First-principles data

Q: What does PBE give for a two-dimensional (2D) nanosheet of MoSe2?
A: The E_vac − E_CBM is 3.8 eV.

Q: What does PBEsol give for WMoP2As2 (Cm) (+1% uniaxial strain along [001])?
A: The DOS within ~0.2 eV of EF is 0.187 states/eV per atom, the E_strain is 1.067 meV atom⁻¹ and the σ_uniaxial (tensile > 0) is 2.211 GPa.

Task: estimate the PET-MAD-S 1.6 (machine-learned potential) result for ordered Hf0.5Zr0.5O2 (No. 65) (+1% axial strain in the [100] direction).
Answer: E_strain 1.499 meV atom⁻¹ and σ_uniaxial (tensile > 0) 3.774 GPa

Task: estimate the GFN1-xTB (tight binding) result for ordered Sn0.125Si0.875 (No. 6) (ε_biax = +0.75% in the (100) plane).
Answer: E_strain 1.324 meV atom⁻¹ and half-trace of the in-plane stress tensor (compression negative) 1.245 GPa

Q: What does PBE give for Rb2PtC2 (No. 164)?
A: The theoretical bandgap is 1.1 eV.

Task: estimate the PBEsol result for Ag7In5 (No. 44) (+2.4% axial strain in the [100] direction).
Answer: DOS within ~0.4 eV of EF 0.265 states/eV per atom and σ_uniaxial (tensile > 0) 1.551 GPa

Task: estimate the PET-MAD-S 1.6+D3(BJ) (machine-learned potential) result for GaAl3P3As (No. 8).
Answer: volume per atom 21 Å^3/atom

Task: estimate the PBEsol result for a sheet of Sn2SSe3 (remark: doubtful).
Answer: ionization potential 6.1 eV